FeNi, (110) surface slab, film thickness ~10 Å, {110}-oriented with respect to the parent cubic axes, Co in place of the outermost Fe by DFT (r2SCAN) -> density of electronic states g(E) within roughly 0.2 eV on either side of the Fermi level 0.735 states/eV per atom, near-E_F spin polarization -67.14 %, maximum site-projected spin moment 3.037 μB